Calculated properties

When the BaAgSb(0001)/InAs(111)A heterointerface, coincidence cell 2 is calculated with r²SCAN+rVV10 with HSE06 band edges, the valence offset (film less substrate) is 0.527 eV and the conduction offset (film less substrate) is 0.591 eV.